Computed values

r²SCAN+D4 run on purple gold (AuAl2), on the lattice of AuGa2 finished: bulk modulus = 100 GPa